Calculated properties

La6CoRh2Pt (space group R3) by r²SCAN → main component V$_{zz}$ of the EFG tensor at Co -1.58 ×10²¹ V/m², η$_Q$(Co) 0.00, Co NQCC (absolute value) 16.0 MHz, highest Co NQR frequency 3.44 MHz
Bi$_2$InPd$_3$ (space group Cmcm) by r²SCAN → main component V$_{zz}$ of the EFG tensor at In 5.10 ×10²¹ V/m², η$_Q$(In) 0.91, In NQCC (absolute value) 95.2 MHz, highest In NQR frequency 14.8 MHz, main component V$_{zz}$ of the EFG tensor at Bi 9.18 ×10²¹ V/m², η$_Q$(Bi) 0.51
Cu$_4$Mn$_3$Ge$_2$ (space group P$\bar{6}$2m) by r²SCAN → main component V$_{zz}$ of the EFG tensor at Mn 1.84 ×10²¹ V/m², η$_Q$(Mn) 0.75, Mn NQCC (absolute value) 14.7 MHz, highest Mn NQR frequency 4.05 MHz, main component V$_{zz}$ of the EFG tensor at Ge 8.73 ×10²¹ V/m², η$_Q$(Ge) 0.00
Sr2ZnRuO6 (space group P21/c) by r²SCAN → main component V$_{zz}$ of the EFG tensor at Sr -3.02 ×10²¹ V/m², η$_Q$(Sr) 0.66, Sr NQCC (absolute value) 22.3 MHz, highest Sr NQR frequency 3.58 MHz, main component V$_{zz}$ of the EFG tensor at Zn 0.32 ×10²¹ V/m², η$_Q$(Zn) 0.24
Co$_3$Na$_5$F$_{12}$ (space group P$\bar{6}$2m) by r2SCAN+U → main component V$_{zz}$ of the EFG tensor at Co -8.55 ×10²¹ V/m², η$_Q$(Co) 0.88, Co NQCC (absolute value) 86.8 MHz, highest Co NQR frequency 17.1 MHz
Li$_2$U$_3$O$_{20}$P$_4$ (space group P$\bar{1}$) by r²SCAN → main component V$_{zz}$ of the EFG tensor at Li 0.063 ×10²¹ V/m², η$_Q$(Li) 0.65, Li NQCC (absolute value) 0.061 MHz, highest Li NQR frequency 0.033 MHz
Al$_2$ZnPd$_4$Y (space group R$\bar{3}$m) by r²SCAN → main component V$_{zz}$ of the EFG tensor at Al 2.11 ×10²¹ V/m², η$_Q$(Al) 0.00, Al NQCC (absolute value) 7.49 MHz, highest Al NQR frequency 2.25 MHz
KCu2VS4 (space group Ama2) by r²SCAN → main component V$_{zz}$ of the EFG tensor at K -0.72 ×10²¹ V/m², η$_Q$(K) 0.05, K NQCC (absolute value) 1.05 MHz, highest K NQR frequency 0.523 MHz, main component V$_{zz}$ of the EFG tensor at V -0.55 ×10²¹ V/m², η$_Q$(V) 0.50
Al$_3$Be$_2$NiHf$_3$ (space group P$\bar{6}$2m) by r²SCAN → main component V$_{zz}$ of the EFG tensor at Al -0.58 ×10²¹ V/m², η$_Q$(Al) 0.79, Al NQCC (absolute value) 2.04 MHz, highest Al NQR frequency 0.559 MHz
AgBi$_3$O$_{10}$P$_2$ (space group P1) by r²SCAN → main component V$_{zz}$ of the EFG tensor at Ag 12.1 ×10²¹ V/m², η$_Q$(Ag) 0.85
Zr3Cu2Zn3 (space group P-62m) by r²SCAN → main component V$_{zz}$ of the EFG tensor at Zr 8.04 ×10²¹ V/m², η$_Q$(Zr) 0.34, Zr NQCC (absolute value) 34.2 MHz, highest Zr NQR frequency 10.1 MHz, main component V$_{zz}$ of the EFG tensor at Cu 0.83 ×10²¹ V/m², η$_Q$(Cu) 0.00
Y6C2NSe3 (space group C2/m) by r²SCAN → main component V$_{zz}$ of the EFG tensor at C 0.22 ×10²¹ V/m², η$_Q$(C) 0.01, main component V$_{zz}$ of the EFG tensor at N 0.23 ×10²¹ V/m², η$_Q$(N) 0.07, N NQCC (absolute value) 0.113 MHz, highest N NQR frequency 0.086 MHz